| formula | space group | method | bulk modulus [GPa] |
|---|---|---|---|
| PtNi4Al5 | P4/mmm | PET-OMat-S (machine-learned potential) | 163 |